Computed values

rubidium cobalt fluoride Rb2CoF4 [I4/mmm, tetragonal], uniaxial strain ε = -1% along [110] by PET-OMat-S (machine-learned potential) → volume per atom 17 A^3/atom